First-principles data

C22H18Cl2N2Pd [P-1, no. 2] by r²SCAN+rVV10 -> average net Bader charge per N atom -1.26 e, average net Bader charge per H atom 0.07 e, average net Bader charge per Pd atom 0.75 e, average net Bader charge per C atom 0.07 e, average net Bader charge per Cl atom -0.57 e
Rb2Ti(PO4)2 [P-3, no. 147] by DFT (r2SCAN) -> average net Bader charge per Rb atom 0.89 e, average net Bader charge per Ti atom 2.47 e, average net Bader charge per P atom 3.88 e, average net Bader charge per O atom -1.50 e
C13H10IN3O7 [P-1, no. 2] by r²SCAN+rVV10 -> average net Bader charge per C atom 0.24 e, average net Bader charge per H atom 0.29 e, average net Bader charge per O atom -0.81 e, average net Bader charge per N atom -0.16 e, average net Bader charge per I atom 0.17 e
Nb3AuGa [P213, no. 198] by DFT (r2SCAN) -> average net Bader charge per Nb atom 0.57 e, average net Bader charge per Au atom -1.51 e, average net Bader charge per Ga atom -0.20 e